Na8Ga26N25 (P3m1); DFT-r2SCAN; calculated band gap 0.00 eV
MoCoP (P4/nmm); DFT-r2SCAN; calculated band gap 0.00 eV
Au2O(SeO3)2 (Pba2); DFT-r2SCAN; calculated band gap 1.20 eV
ordered TlBa0.5Sr0.5F3 (P4mm); DFT-HSE06; calculated band gap 5.04 eV
BaNdO(BO3) (P-62m); DFT-HSE06 (remark: 4f levels left out); calculated band gap 4.90 eV
BiTaOF6 (P21); DFT-HSE06; calculated band gap 5.72 eV
Cs3Li2GeAs3 (P-62m); r2SCAN+rVV10; calculated band gap 1.16 eV
cesium dichloroiodide (R-3m); DD-RSH-CAM with spin-orbit coupling; calculated band gap 4.60 eV
HfTiV2Ga2 (Amm2); DFT-r2SCAN; calculated band gap 0.00 eV
LiCaIrH6 (R3m); DFT-r2SCAN; calculated band gap 4.30 eV
AgScCr2O8·2H2O (P-1); DFT-HSE06; calculated band gap 2.70 eV
PdIBr (P2_1/c); DFT-HSE06; calculated band gap 1.75 eV
HgZnGeS4 (I-4); an optimally tuned hybrid with spin-orbit coupling; calculated band gap 2.71 eV
NaAsSeS (Cc); DFT-HSE06; calculated band gap 1.56 eV
Ag2ZrCl6 (P-31m); r2SCAN+D4; calculated band gap 2.59 eV
K2Li2SiSe4 (Ibam); DFT-HSE06; calculated band gap 3.28 eV
Na2TlAgF6 (R3); DFT-HSE06; calculated band gap 3.48 eV
Li2TlLuO4 (I-4m2); DFT-HSE06; calculated band gap 1.62 eV
MgMnBr5 (P1); DFT-HSE06; calculated band gap 1.29 eV
Cd3AsBr3 (Pm); DD-RSH-CAM with spin-orbit coupling; calculated band gap 2.39 eV
Li4H3F (P3m1); DD-r2SCANH; calculated band gap 7.36 eV
Hg3SnF6 (P21/c); DFT-HSE06; calculated band gap 3.41 eV
Ca5Sb3H (Pnma); DFT-HSE06; calculated band gap 1.73 eV
RbHClF (Cm); DFT-r2SCAN; calculated band gap 5.92 eV